{"compound": "InSn3Se4", "space_group": "P4/mmm, no. 123", "system": "neutral missing Se atom (v_{Se}) (next to 6 Sn), 32-site supercell", "method": "DFT-PBEsol", "DOS within ~0.4 eV of EF [states/eV per atom]": 0.253}
{"compound": "Mg2Pd3Sn2", "space_group": "R3m, no. 160", "system": "neutral missing Sn atom (v_{Sn}) (11-fold site), 28-site supercell", "method": "DFT-PBEsol", "DOS within ~0.4 eV of EF [states/eV per atom]": 0.332}
{"compound": "Zr2IrCo3", "space_group": "R-3m, no. 166", "system": "neutral missing Zr atom (v_{Zr}), 24-site supercell", "method": "DFT-r2SCAN", "DOS within ~0.4 eV of EF [states/eV per atom]": 0.911, "near-EF spin polarization [%]": -39.59, "total magnetic moment per cell [Bohr magnetons]": 15.69, "largest single-site spin moment (m_max) [Bohr magnetons]": 1.760}
{"compound": "W2VSe6", "space_group": "Cm", "method": "r2SCAN+D3(BJ)", "DOS within ~0.4 eV of EF [states/eV per atom]": 0.362}